Formula	Case	Functional	Remark	RMS field spread σ_B of the whole In, Ga and H EPR hyperfine pattern about its center of gravity [mT]	RMS field spread σ_B of the whole In, Ga and H EPR hyperfine pattern about its center of gravity (largest single-nucleus contribution excluded) [mT]	Participation ratio (PR) of the spin density as a fraction of a roughly 170-atom cell
non-crystalline InGaZnO4	O vacancy (charge +1; the missing O was bonded to 2 In, 1 Ga and 1 Zn; nearest metals Ga at 1.7 Å, In at 2.4 Å, Zn at 2.6 Å, In at 2.8 Å and Zn at 3.2 Å)	LAK on r2SCAN geometries	not checked against measurements; a learned potential made the glass; this form is never the stable one in HSE06	78.9	42.5	0.047